| Formula | Symmetry | Case | Method | Result |
|---|---|---|---|---|
| Cu2In2S3Se | C2, No. 5 | - | PET-OMAD-S+D3(BJ) (machine-learned potential) | lowest q = 0 optical phonon frequency ν_opt (minus sign if imaginary) 57.55 cm^-1 |
| TiCoPtAl | P4mm | - | SevenNet-l3i5 (machine-learned potential) | lowest q = 0 optical phonon frequency ν_opt (minus sign if imaginary) 94.06 cm^-1 |
| SiC | R-3m, No. 166 | - | PET-OMAD-S (machine-learned potential) | lowest q = 0 optical phonon frequency ν_opt (minus sign if imaginary) 156.5 cm^-1 |
| CsZn2Al2 | I4/mmm, No. 139 | - | DFT (LDA) | lowest q = 0 optical phonon frequency ν_opt (minus sign if imaginary) -30.67 cm^-1 |
| delafossite CuScO2 | R-3m, No. 166 | - | DFT (PBEsol) | lowest q = 0 optical phonon frequency ν_opt (minus sign if imaginary) 134.7 cm^-1; mean high-frequency relative permittivity 6.066; long-wavelength refractive index n∞ averaged over polarisation directions 2.463; optical anisotropy Δn (ne − no) -0.165 |
| NiCuAl4 | P4/mmm, No. 123 | - | MACE-MPA-0 (machine-learned potential) | lowest q = 0 optical phonon frequency ν_opt (minus sign if imaginary) 90.61 cm^-1 |
| ordered Hg0.5Zn0.5Te | R3m, No. 160 | - | DFT (PBEsol) | lowest q = 0 optical phonon frequency ν_opt (minus sign if imaginary) 27.36 cm^-1 |
| MoAl2 | P4/mmm, No. 123 | - | DFT (PBEsol) | lowest q = 0 optical phonon frequency ν_opt (minus sign if imaginary) 156.5 cm^-1 |
| Cu2Mn3VO8 | R-3m, No. 166 | - | PET-OMat-S (machine-learned potential) | lowest q = 0 optical phonon frequency ν_opt (minus sign if imaginary) -292.5 cm^-1 |
| rutile VO2 | - | - | DFT (PBEsol) | lowest q = 0 optical phonon frequency ν_opt (minus sign if imaginary) -236.3 cm^-1 |
| ordered Ta0.5Nb0.5Ru | P4/mmm, No. 123 | ε_biax = -2.4% in the (001) plane | DFT (PBE) | lowest q = 0 optical phonon frequency ν_opt (minus sign if imaginary) 99.59 cm^-1 |
| MoSnS4 | P2/m | - | rVV10 | lowest q = 0 optical phonon frequency ν_opt (minus sign if imaginary) -82.83 cm^-1 |